r2SCAN run on Mg2SiO4 [P-3m1] finished: ΔE_f = -3.0 eV per atom; vs expt.: Mg2SiO4 (Pnma): formation enthalpy -2174 kJ/mol (298 K)
r2SCAN run on CoSi2 [I4/mcm] finished: ΔE_f = -0.2 eV per atom; vs expt.: CoSi2 (Fm-3m): formation enthalpy -24.6 kcal/mol (298 K)
r2SCAN+rVV10 run on MgZnTeSe [R3m] finished: ΔE_f = -1.0 eV per atom
r2SCAN+rVV10 run on Bi2GeTe4 [R-3m] finished: ΔE_f = -0.2 eV per atom; vs expt.: formation enthalpy -149.8 kJ/mol (298 K, EMF)
r2SCAN run on MgGa2SnN4 [Pmn21] finished: ΔE_f = -0.6 eV per atom
r2SCAN+rVV10 run on β-Li2BeSiO4 finished: ΔE_f = -2.9 eV per atom
r2SCAN+rVV10 run on GeSe [R-3m] finished: ΔE_f = -0.2 eV per atom; vs expt.: GeSe (Pnma): formation enthalpy -50.3 kJ/mol (298.15 K)
PBEsol run on YGe3 [Cmcm] finished: ΔE_f = -0.5 eV per atom
r2SCAN run on Sc(CH3PO3)F·H2O [P212121] finished: ΔE_f = -1.8 eV per atom
r2SCAN run on TiNbIr2 [I4/mmm] finished: ΔE_f = -0.7 eV per atom
r2SCAN run on Rb2W2O7 [C2/c] finished: ΔE_f = -2.3 eV per atom
r2SCAN run on Pd15Cu4Cd [P4/mmm] finished: ΔE_f = -0.1 eV per atom
r2SCAN run on NaFe2GeN [Cmcm] finished: ΔE_f = -0.1 eV per atom
r2SCAN run on CrNiSi [Pnma] finished: ΔE_f = -0.4 eV per atom
r2SCAN run on Li4Fe3GaO8 [R-3m] finished: ΔE_f = -1.9 eV per atom
r2SCAN run on SrCo2H6 [Pmma] finished: ΔE_f = -0.3 eV per atom